- YbCl2 (Pnnm): r²SCAN density 4.84 g/cm³, energy above competing phases -321 meV/atom, cohesive energy 4.15 eV/atom [measured: YbCl2 (SrI2 type, Pbca): density = 5.272 g/cm³ (298 K, X-ray diffraction)]
- LaSbO₄ (C2/c, no. 15): r²SCAN density 6.71 g/cm³, energy above competing phases 62 meV/atom, cohesive energy 5.49 eV/atom